First-principles data

When aqueous [In(CN)(H2O)5]²⁺ (octahedral, singlet, ligand bound by 1 C; ligand, in any protonation state: cyanide) is calculated with B3LYP-D4/C-PCM with 12 explicit outer waters, the average In–C bond distance to the ligand is 2.218 Å, the ⟨r(In–OH2)⟩ is 2.225 Å, the no. of H-bonds donated to outer H₂O is 9 and the count of accepted hydrogen bonds from outer-sphere water is 2.